Computed values

cubic Y<sub>2</sub>O<sub>3</sub> (space group #206), F–H defect pair (F<sub>O</sub>–H<sub>i</sub>), charge -1, spin 1/2, about C1 symmetry, nucleus: F with 4 Y at 2.35 to 2.46 Å and 1 H at 2.48 Å, part of the defect, 2.35 Å from the atom with the most spin by DD-PBE0 on HSE06 geometries → isotropic ¹⁹F hyperfine coupling a 9.08 MHz, axial ¹⁹F hyperfine coupling b (A∥ = a + 2b) 1.59 MHz, net spin on the atom (in its Voronoi cell) 0.004 electrons